Simulation summary

gas-phase reaction WCl5 + SiH(OSiH3)3 → W(Si(OSiH3)3)Cl4 + HCl, second reactant: a molecular model of a hydride; surface modeled: silica by PW6B95-D3(BJ)//ωB97X-D3(BJ) (remark: not checked against measurements; the new group bends back onto the metal, which a surface may not allow; strong spin-orbit coupling is left out) → molar reaction enthalpy ΔrH at T = 298 K 52.3 kJ mol⁻¹
gas-phase reaction In(NEtMe)3 + H2O → In(NEtMe)2(OH) + HNEtMe by CCSD(T)//PBE0-D3(BJ) (remark: not checked against measurements) → ΔH(298 K) of reaction -20.8 kJ mol⁻¹
gas-phase reaction TaF5 + H2S → TaF4(SH) + HF by CCSD(T)//PBE0-D3(BJ) (remark: not checked against measurements) → ΔH(298 K) of reaction 67.6 kJ mol⁻¹
gas-phase ligand exchange between GeH4 and Al(CH3)3 to form GeH3CH3 and AlH(CH3)2 by PW6B95-D3(BJ)//ωB97X-D3(BJ) (remark: not checked against measurements) → molar reaction enthalpy ΔrH at T = 298 K 16.5 kJ mol⁻¹
the gas-phase reaction MoOF4 + cyclo[NHSiH2NHSiH2] → MoO(NHSiH2NHSiH2F)F3, second reactant: a molecular model of a silazane ring of two Si; surface modeled: silicon nitride by PBE0-D3(BJ)//ωB97X-D3(BJ) (remark: not checked against measurements; the new group bends back onto the metal, which a surface may not allow; a structure keeps a stray imaginary mode) → molar reaction enthalpy ΔrH at T = 298 K -163.5 kJ mol⁻¹
gas-phase reaction cyclo[CH(CH3)CH2CH2CH2CH2CH2] → cyclo[C(CH3)CH2CH2CH2CH2CH] + H2 by optB88-vdW//PBE0-D3(BJ) (remark: not checked against measurements) → enthalpy change for the reaction at 298 K 97.8 kJ mol⁻¹
the gas-phase reaction CH2CO → CH2 + CO by ωB97M-V//PBE0-D3(BJ) (remark: not checked against measurements) → enthalpy change for the reaction at 298 K 337.6 kJ mol⁻¹
gas-phase reaction SiH3(StBu) → SiH3(SH) + Me2C=CH2 by CCSD(T)//PBE0-D3(BJ) (remark: not checked against measurements) → ΔH(298 K) of reaction 73.6 kJ mol⁻¹
gas-phase reaction MoOCl3 + H2 → Mo(O)HCl2 + HCl by ωB97M(2)//PBE0-D3(BJ) (remark: not checked against measurements) → ΔH(298 K) of reaction 81.0 kJ mol⁻¹
gas-phase reaction cyclo[C(CCH)CHCHCHCHCH] → cyclo[C(CCH)CHCHCCHCH] + H by ωB97M-V//PBE0-D3(BJ) (remark: not checked against measurements) → enthalpy change for the reaction at 298 K 475.6 kJ mol⁻¹
gas-phase reaction CHICO → CHI + CO by r²SCAN+rVV10//PBE0-D3(BJ) (remark: not checked against measurements; a ground state's spin is unsure) → enthalpy change for the reaction at 298 K 298.7 kJ mol⁻¹
the gas-phase abstraction SiH(CH3)3 + O → SiH(CH2)(CH3)2 + OH by r²SCAN-D4//ωB97X-D3(BJ) → molar reaction enthalpy ΔrH at T = 298 K -29.8 kJ mol⁻¹
gas-phase reaction Be(NEt2)2 → BeH(NEt2) + EtN=CHMe by PBE0-D3(BJ) (remark: not checked against measurements) → ΔH(298 K) of reaction 179.5 kJ mol⁻¹, entropy of reaction, ΔS_rxn (T = 298 K, P = 1 bar) 176 J/(mol K)
gas-phase reaction SiF3(NHMe) → SiHF3 + HN=CH2 by ωB97M-V//PBE0-D3(BJ) (remark: not checked against measurements) → ΔH(298 K) of reaction 184.3 kJ mol⁻¹, ΔG (298 K, 1 bar) 141 kJ mol⁻¹, ΔG (500 K, 1 bar) 111 kJ mol⁻¹, ΔG (700 K, 1 bar) 82 kJ mol⁻¹
the gas-phase reaction SiMe2Cl2 + H2O → SiMeCl2(OH) + CH4 by PBE0-D3(BJ) → ΔH(298 K) of reaction -94.4 kJ mol⁻¹, entropy of reaction, ΔS_rxn (T = 298 K, P = 1 bar) -5 J/(mol K)
gas-phase reaction Rh(C2H4)2Cp → Rh(C2H4)2 + Cp by optB88-vdW//PBE0-D3(BJ) (remark: not checked against measurements) → enthalpy change for the reaction at 298 K 331.7 kJ mol⁻¹
gas-phase reaction SiF(CH3)3 → SiF(CH2)(CH3) + CH4 by optB88-vdW//PBE0-D3(BJ) (remark: not checked against measurements) → enthalpy change for the reaction at 298 K 221.1 kJ mol⁻¹
gas-phase reaction PtCl2(CO)2 → PtCl2(CO) + CO by ωB97M-V//PBE0-D3(BJ) (remark: not checked against measurements) → enthalpy change for the reaction at 298 K 163.7 kJ mol⁻¹
the gas-phase reaction Al(dmap)Cl2 → Al(CH3)Cl2 + CH3N(CH3)CH2CHO, dmap: 1-dimethylamino-2-propoxide by rev-vdW-DF2//PBE0-D3(BJ) (remark: not checked against measurements) → enthalpy change for the reaction at 298 K 278.4 kJ mol⁻¹
gas-phase reaction cyclo[CH(CH2CH3)CH2CH2CH2CH2] → cyclo[CH2CH2CH2CH2CH] + C2H5 by ωB97M-V//PBE0-D3(BJ) → enthalpy change for the reaction at 298 K 352.8 kJ mol⁻¹
gas-phase reaction MoH2Cp2 + HOSiH2OSiH2OH → MoH(OSiH2OSiH2OH)Cp2 + H2, second reactant: a molecular model of a pair of neighbouring silanols; surface modeled: silica by PBE0-D3(BJ)//ωB97X-D3(BJ) (remark: not checked against measurements) → molar reaction enthalpy ΔrH at T = 298 K -11.0 kJ mol⁻¹
gas-phase reaction WO2Br2 + SiH4 → WO2HBr + SiH3Br by r²SCAN-D4//PBE0-D3(BJ) (remark: not checked against measurements) → ΔH(298 K) of reaction 57.3 kJ mol⁻¹
formation of GeCl3SiCl3 from GeCl4 and SiCl2 via gas-phase insertion by PBE0-D3(BJ)//ωB97X-D3(BJ) → molar reaction enthalpy ΔrH at T = 298 K -199.4 kJ mol⁻¹
gas-phase reaction Hf(NHEt)(NMe2)3 → Hf(NH2)(NMe2)3 + C2H4 by ωB97M-V//PBE0-D3(BJ) (remark: not checked against measurements) → ΔH(298 K) of reaction 65.0 kJ mol⁻¹, ΔG (298 K, 1 bar) 15 kJ mol⁻¹, ΔG (500 K, 1 bar) -22 kJ mol⁻¹, ΔG (700 K, 1 bar) -59 kJ mol⁻¹